Computed values

With r2SCAN ΔSCF on r2SCAN+rVV10 geometries, we obtain for a surface Ir atom (bonded to 9 Ir, and to C and Co of the adsorbate; 1.1 Å below the adsorbate-free surface's top heavy atom) beside reacted Co(CO)3(NO) (split into C2CoNO3 (on Ir) and CO (on Ir and O)) on 0.25 ML O(fcc)/Ir(111)-(2×2) (coverage 0.98 per nm²) (remark: its lab check passed, but had no case like this; other products may be lower) a core-level Ir 4f7/2 binding energy (from the Fermi level, calibrated to one measured line) of 60.65 eV, a core-level Ir 4f7/2 binding-energy shift (relative to the substrate's own line) of -0.16 eV, an initial-state part of the Ir 4f7/2 shift (relative to the substrate's own line) of -0.33 eV and a final-state (screening) part of the Ir 4f7/2 shift (relative to the substrate's own line) of 0.17 eV.